DFT results

When rhombohedral As2S9 (R32) is calculated with G₀W₀@r2SCAN (with r2SCAN's spin-orbit coupling added), the computed least direct gap by G0W0 with spin-orbit coupling is 4.01 eV and the computed excess of the least direct gap over the band gap by G0W0 with spin-orbit coupling is 0.07 eV.
When tetragonal LiSrMgGaSe4 (I-4) is calculated with r2SCAN, the bulk modulus is 39 GPa.
We ran r2SCAN on tetragonal CuAlSnGeN4 (I-4) and found that its volume is 11.9 Å³ per atom.
When hexagonal CsAgPt3Se4 (P6/mmm) is calculated with r2SCAN+rVV10, the density is 8.06 g/cm³, the energy above competing phases is 137 meV/atom and the cohesive energy is 4.13 eV/atom.